Ag5V12O32 in Cm | r²SCAN+U | mean Bader charge on silver atoms: 0.85 e | mean Bader charge on vanadium atoms: 2.31 e | mean Bader charge on oxygen atoms: -1.00 e
Tl3Ca2OsO6 in C2/m | r2SCAN | modulus of the Os atomic spin moment with SO coupling: 1.30 μB
HfSeS in P2_1/m | r²SCAN+rVV10 | mh* (∥ c): 0.40 m₀ | m*h,b: 0.65 m₀ | mh* (∥ a): 1.2 m₀
Ni21In2P6 in Fm-3m | r2SCAN | elastic constant C11: 281 GPa | elastic constant C12: 165 GPa | elastic constant C44: 62.3 GPa
GaIr2O6 in P321 | r2SCAN | mean atomic volume: 10.2 Å^3/atom
YPd3Al2 in P6/mmm | r2SCAN | ε2^inter(3 eV): 8.1 | ε2^inter(5 eV): 7.0
C2H10N2O6P2Zn2 in P2_1/c | r²SCAN+rVV10 | calculated direct gap Eg^dir: 5.83 eV
CaAu2Ga3 in C2/m | r2SCAN | Fermi-level DOS projected onto Ca 3d orbitals (per eV per Ca atom): 0.33 | Fermi-level DOS projected onto Au 5d orbitals (per eV per Au atom): 0.074 | Fermi-level DOS projected onto Ga 4s orbitals (per eV per Ga atom): 0.058 | Fermi-level DOS projected onto Ga 4p orbitals (per eV per Ga atom): 0.38